Simulation summary

With rev-vdW-DF2, we obtain for CH₃Br/NbSi₂(10-12) (Si-terminated) a closest Br(ads)–Nb(surf) contact of 2.88 Å, an intramolecular C–H bond length of the adsorbed species of 1.09 Å and an intramolecular C–Br bond length of the adsorbed species of 1.98 Å.